Sc-Zr-Co-Ga compound Sc3ZrCo2Ga2 in Pn-3m, cubic, (321) face by r2SCAN → surface energy σ 1.76 J m⁻²
zinc-blende GaAs in F-43m, (311) surface by r2SCAN+rVV10 → surface energy σ 1.04 J m⁻² [measured: GaAs (zinc-blende, F-43m): surface energy 0.86 J/m² ((110) face)]
(110) zinc silicon nitride surface in I-42d, tetragonal by r2SCAN+rVV10 → surface energy σ 2.57 J m⁻²
(001) LiAl2TaW2N6 surface in C2221, orthorhombic by r2SCAN → surface energy σ 2.72 J m⁻²
(012) ordered W1.5Mo0.5N3 surface in P21, monoclinic by r2SCAN → surface energy σ 2.21 J m⁻²
Fe-Ga compound FeGa4 in P4/mmm, tetragonal, (001) face by r2SCAN → surface energy σ 0.80 J m⁻²
Ba2PtO3 (barium platinum oxide) in Immm, orthorhombic, (001) face by r2SCAN → surface energy σ 0.52 J m⁻²
Sc2GaSi2 in P4/mbm, (211) surface by r2SCAN → surface energy σ 1.17 J m⁻²
(0001) PdTi8Ge4Te8 surface in R-3m, rhombohedral by r2SCAN → surface energy σ 0.24 J m⁻²
Ta3Be2Si (tantalum beryllium silicide) in Fd-3m, cubic, (210) face by r2SCAN → surface energy σ 2.65 J m⁻²
LiAlC (lithium aluminum carbide) in P63mc, hexagonal, (10-10) face by r2SCAN → surface energy σ 1.04 J m⁻²
Ba2NdFeO6 (barium neodymium iron oxide) in Fm-3m, cubic, (210) face by r2SCAN+U (remark: may be polar) → surface energy σ 0.97 J m⁻²
(110) KBTeO5 surface in Pna21, orthorhombic by r2SCAN → surface energy σ 0.64 J m⁻²
(010) CaLaGaHfO6 surface in Pc, monoclinic by r2SCAN → surface energy σ 1.31 J m⁻²
MgZnPtO4 (magnesium zinc platinum oxide) in Imma, orthorhombic, (001) face by r2SCAN → surface energy σ 1.53 J m⁻²
Zr3WRe5 in R-3m, (01-15) surface by r2SCAN → surface energy σ 3.02 J m⁻²
Mn5Ga2Si (manganese gallium silicide) in I4/mmm, tetragonal, (112) face by r2SCAN → surface energy σ 1.58 J m⁻²
(401) alpha-selenium(IV) oxide surface by r2SCAN+rVV10 (remark: perhaps lowered by a distortion) → surface energy σ 0.47 J m⁻²
(20-1) CdIn3GeN5 surface in P21, monoclinic by r2SCAN → surface energy σ 1.47 J m⁻²
AgZn2GaO4 (silver zinc gallium oxide) in I-42m, tetragonal, (101) face by r2SCAN (remark: may be polar) → surface energy σ 1.23 J m⁻²
Sc-Hf-Zr compound Sc6Hf2Zr in Amm2, orthorhombic, (102) face by PBEsol → surface energy σ 1.56 J m⁻²
Ni4Al3Si5 (nickel aluminum silicide) in R3m, rhombohedral, (0001) face, spin-paired calculation by r2SCAN → surface energy σ 1.48 J m⁻²
(100) beta-strontium orthosilicate surface by r2SCAN → surface energy σ 0.97 J m⁻²
TlInCl2 (thallium indium chloride) in P213, cubic, (100) face by r2SCAN+rVV10 → surface energy σ 0.26 J m⁻²
(012) tungsten(VI) oxide surface in P21/c, monoclinic by r2SCAN → surface energy σ 0.54 J m⁻²
Ti2Al5Ge (titanium aluminum germanide) in Cmmm, orthorhombic, (010) face by PBEsol → surface energy σ 1.71 J m⁻²
ScZr2N2 (scandium zirconium nitride) in R-3m, rhombohedral, (01-15) face by r2SCAN → surface energy σ 1.39 J m⁻²
(101) Ag2AlBSe4 surface in I-4, tetragonal by r2SCAN → surface energy σ 0.29 J m⁻²
Ag2Ta4O11 (silver tantalum oxide) in R-3c, rhombohedral, (11-20) face by r2SCAN+rVV10 → surface energy σ 1.32 J m⁻²
(10-11) Ta6CN2 surface in P-31m, trigonal by PBEsol → surface energy σ 3.17 J m⁻²
Ca2MnSnO6 (calcium manganese tin oxide) in P21/c, monoclinic, (100) face by r2SCAN+U → surface energy σ 1.43 J m⁻²
ZrGa2Ge (zirconium gallium germanide) in I-4m2, tetragonal, (112) face by r2SCAN → surface energy σ 0.97 J m⁻²